| Crystal | System | Functional | Remark | Result |
|---|---|---|---|---|
| bilayer of MoSiGeN4 (N-Ge-N-Mo-N-Si-N from the bottom) on WSi2N4 midway between AbBcBbA BaAcAaB and AbBcBbA CbBaBbC stacking | sites lettered from the bottom, anions in capitals, strained to a common lattice | DFT (LDA) | not checked against measurements | energy relative to AbBcBbA BaAcAaB stacking 32.15 meV per unit cell; interlayer spacing between the facing atomic planes 3.043 Å; electrostatic potential step (vacuum above minus below) 563.9 mV |
| an antiparallel bilayer of MoGe2N4 in AbBcBbA AcCbCcA stacking | sites lettered from the bottom, anions in capitals | DFT (LDA) | not checked against measurements | energy relative to AbBcBbA BaAcAaB stacking 76.12 meV per unit cell; interlayer spacing between the facing atomic planes 3.556 Å |